Computed values

Q: What does LDA give for a 2D sheet of C (carbon) (strained +2.4% along both in-plane axes)?
A: The strain energy Es is 37.08 meV per atom and the mean in-plane stress (σxx + σyy)/2 (negative in compression) is 8.817 N/m.

Q: What does rigid-ion Morse (force field) give for Ba2SrTi3O9 (space group Amm2, no. 38) ((001) biaxial strain, ε∥ = -1.5%, ε⊥ = 0) (remark: doubtful)?
A: The strain energy Es is 7.392 meV per atom and the average in-plane normal stress (+ tensile, − compressive) is -6.521 GPa.

Task: estimate the PET-OMAD-S (machine-learned potential) result for MoN (molybdenum mononitride) (space group P6_3/mmc, no. 194) ((0001) in-plane biaxial strain of +1%).
Answer: strain energy Es 3.524 meV per atom and average in-plane normal stress (+ tensile, − compressive) 5.685 GPa

Task: estimate the CHGNet 0.3.0+D3(BJ) (machine-learned potential) result for TiSn2S6 (space group P-3m1, no. 164) ((0001) biaxial strain, ε∥ = +1.6%, ε⊥ = 0).
Answer: strain energy Es 4.832 meV per atom and average in-plane normal stress (+ tensile, − compressive) 2.213 GPa